formula, space group, method, volume [Å³/atom]
YHfTaO6, P312, DFT-PBE, 13.4
Rb3PO4 (rubidium phosphate), I-42m, DFT-r2SCAN, 19.8
BaHfS3, Pm-3m, r²SCAN+rVV10, 24.6
NiCd2, P4/mmm, DFT-r2SCAN, 18.9
Mn9Al, Pmc21, DFT-r2SCAN, 14.6
CdBrF, Pnma, HSEsol, 22.8
PCl4, P21, r²SCAN+rVV10, 26.8
Mn2O2(SeO4), C2, r²SCAN+U+rVV10, 11.3